Calculated properties

| Compound | Space group | Method | Lowest optical phonon at the zone centre (negative if imaginary) [cm⁻¹] |
|---|---|---|---|
| Mn2CoB2 | Cmmm, orthorhombic | PBEsol | 199.1 |